Computed values

At the r2SCAN level, a Ga atom (bonded to 4 O; 3.66 Å from the defect) at an O vacancy holding one H (charge -1; as H on metal; the missing O was bonded to 2 Ga and 1 Zn; nearest metals Zn at 1.7 Å, Ga at 1.9 Å, Zn at 2.5 Å, Zn at 3.0 Å and Ga at 3.1 Å) in a-Ga-Zn-O (cation ratio Ga:Zn = 1:1) (remark: such values missed their lab check; a learned potential made the glass; metals trap two of the electrons; includes a lasting rearrangement of the glass; the sign means little, as η is near 1) shows a ⁷¹Ga QCC (C_Q) of -19.6 MHz and an electric-field-gradient (EFG) asymmetry η of 0.91.

According to HSE06 on r2SCAN geometries, a Ga atom (bonded to 4 O at 1.85 to 1.89 Å) (the highest in coupling of 3 such) in a-In-Ga-O (cation ratio In:Ga = 1:5) (defect-free, quenched sample 7) (remark: such values missed their lab check; a learned potential made the glass) has a ⁷¹Ga QCC (C_Q) of 22.7 MHz.

According to r2SCAN, a Ga atom (bonded to 5 O at 1.87 to 2.04 Å) in amorphous Ga-Zn oxide (Ga:Zn = 5:1) (defect-free, quenched sample 3) (remark: such values missed their lab check; a learned potential made the glass) has a ⁷¹Ga QCC (C_Q) of 6.2 MHz and an electric-field-gradient (EFG) asymmetry η of 0.82.

According to r2SCAN, a Ga atom (bonded to 5 O; 2.93 Å from the defect) at interstitial H (charge +1; as a hydroxyl; nearest metals In at 2.4 Å, In at 2.4 Å, In at 2.7 Å, Ga at 2.7 Å and Ga at 2.9 Å) in a-In-Ga-O (cation ratio In:Ga = 2:1) (remark: such values missed their lab check; a learned potential made the glass) has a ⁷¹Ga QCC (C_Q) of -10.6 MHz and an electric-field-gradient (EFG) asymmetry η of 0.30.